crystal & symmetry & theory & magnetic moment [μB per atom] \\
\hline
BaSrNF & R3m & r2SCAN meta-GGA & 0.00 \\
Na4 Te3 & R$\bar{3}$m & r2SCAN+rVV10 & 0.00 \\
ZnP3S3 & P-1 & r2SCAN+rVV10 & 0.00 \\
Li3Au(OH)2 & Pmmn & r2SCAN+D4 & 0.00 \\
Ge1 Na3 S3 & R$\bar{3}$ & r2SCAN+rVV10 & 0.00 \\
Ga1 H5 Sr1 & P4/nmm & r2SCAN+rVV10 & 0.00 \\
Cs1 In3 Sc2 Te8 & C2/m & r2SCAN+rVV10 & 0.00 \\
Ba2CaGa & Cmcm & GGA-PBE & 0.00 \\
Ge1 Ru2 Ta1 & Fm$\bar{3}$m & GGA-PBEsol & 0.00 \\
CsBiO2 & C2/c & r2SCAN meta-GGA & 0.00 \\
Ta4CoSi & P4/mcc & r2SCAN+rVV10 & 0.00 \\
Br6 Cs2 Mn1 V1 & Fm$\bar{3}$m & HSE06 hybrid DFT & 0.80 \\
Au1 Bi1 Pd2 & Fm$\bar{3}$m & r2SCAN meta-GGA & 0.00 \\
chalcopyrite MgSiP$_2$ & - & r2SCAN meta-GGA & 0.00 \\
Ba2 Cu1 O6 Te1 & I4/mmm & r2SCAN meta-GGA & 0.00 \\
F2 Hf1 O1 & P4/mmm & HSE06 hybrid DFT & 0.00 \\
Ba1 Bi1 Rb1 & Pnma & HSE06 hybrid DFT & 0.00 \\
Pb2SnCl6 & P212121 & r2SCAN+rVV10 & 0.00 \\
Ge1 Mg3 S4 & R3m & HSE06 hybrid DFT & 0.00 \\
Mo1 O13 V4 & Pmm2 & r2SCAN meta-GGA & 0.00 \\
Ba1 Sb2 Se4 & P2$_1$/c & r2SCAN+rVV10 & 0.00 \\
NiRu2Be2Ge & P-3m1 & r2SCAN meta-GGA & 0.00 \\
BaMg4Ge3 & P4/mmm & r2SCAN meta-GGA & 0.00 \\
As1 Hf2 Rb1 S3 & Cm & r2SCAN+rVV10 & 0.00 \\